| Crystal | Case | Method | Activation entropy at 298 K and 1 bar relative to the separated reactants on the doublet surface [J/(mol K)] | Zero-point energy of the doublet transition state relative to the separated reactants [kJ mol⁻¹] |
|---|---|---|---|---|
| gas-phase abstraction Rh(cod)Cp + H → Rh(cyclo[CH2CH2CHCHCH2CHCHCH])Cp + H2 | cod: 1,5-cyclooctadiene | ωB97X-D3(BJ) | -94.5 | -6.6 |